Calculated properties

r²SCAN gives the VRh3/diamond(111) contact an areal energy density of the interface of 3.37 J/m^2.
r²SCAN predicts that Ti3AlC2 on Ga2AsP(001) has an areal energy density of the interface of -0.74 J/m^2.
r²SCAN predicts that the YGe/indium arsenide (100) contact has an areal energy density of the interface of -0.18 J/m^2.
r²SCAN predicts that the rhenium/beryllium telluride (110) contact has an areal energy density of the interface of 1.92 J/m^2.
r²SCAN predicts that the titanium monosilicide/silicon(100) contact, with interfacial Sn has an areal energy density of the interface of 1.56 J/m^2.
r²SCAN predicts that the ScRh3/AlGaN2(10-10) contact has an areal energy density of the interface of 0.68 J/m^2.
r²SCAN gives IrGe on InP(001) an areal energy density of the interface of 0.71 J/m^2.
r²SCAN gives the Y3Ge5/c-BN(001) contact an areal energy density of the interface of 3.68 J/m^2.
r²SCAN predicts that the V3Pt/aluminum antimonide (110) contact has an areal energy density of the interface of 0.56 J/m^2.
r²SCAN gives the holmium/AlGaAs2(001) contact an areal energy density of the interface of -2.85 J/m^2.
r²SCAN gives Sc3Si5 on BeTe(001) an areal energy density of the interface of 0.17 J/m^2.
r²SCAN gives the VNi3/silicon(111) contact an areal energy density of the interface of -0.35 J/m^2.
r²SCAN predicts that Ni3Al on Ge(001) has an areal energy density of the interface of 0.90 J/m^2.
r²SCAN gives the nickel germanide/germanium(100) contact an areal energy density of the interface of 1.13 J/m^2.
r²SCAN predicts that the TiCu2Al/InGaAs2(110) contact has an areal energy density of the interface of 0.86 J/m^2.
r²SCAN gives the ErAu/germanium(100) contact an areal energy density of the interface of 0.14 J/m^2.
r²SCAN predicts that the tungsten disilicide/silicon(110) contact, with interfacial In has an areal energy density of the interface of 1.66 J/m^2.
r²SCAN gives the V2B3/diamond(111) contact an areal energy density of the interface of 3.90 J/m^2.
r²SCAN gives Ta2Ni on Ge(001) an areal energy density of the interface of 0.65 J/m^2.
r²SCAN predicts that the TaCr2/AlGaN2(0001) contact has an areal energy density of the interface of 1.17 J/m^2.
r²SCAN gives ScIr2 on Si(111) an areal energy density of the interface of -0.02 J/m^2.
r²SCAN predicts that the ZrRh3/AlGaN2(000-1) contact has an areal energy density of the interface of 1.65 J/m^2.
r²SCAN gives the PdSn3/zinc oxide (10-10) contact an areal energy density of the interface of 0.86 J/m^2.
r²SCAN gives the MgGa2/4H-SiC(000-1) contact an areal energy density of the interface of 1.32 J/m^2.
r²SCAN predicts that the Pt3Sn/3C-SiC(110) contact has an areal energy density of the interface of 0.09 J/m^2.
r²SCAN predicts that the HfRu/silicon(100) contact has an areal energy density of the interface of 0.55 J/m^2.
r²SCAN predicts that the dinickel boride/gallium nitride (0001) contact has an areal energy density of the interface of 2.02 J/m^2.
r²SCAN predicts that the manganese antimonide/diamond(110) contact has an areal energy density of the interface of 4.30 J/m^2.
r²SCAN gives the ruthenium diboride/6H-SiC(000-1) contact an areal energy density of the interface of 1.81 J/m^2.
r²SCAN gives the ScCo/6H-SiC(0001) contact an areal energy density of the interface of 1.56 J/m^2.
r²SCAN gives ErSb on SiGe(001) an areal energy density of the interface of 1.07 J/m^2.
r²SCAN predicts that the MoNi4/aluminum nitride (0001) contact has an areal energy density of the interface of 2.30 J/m^2.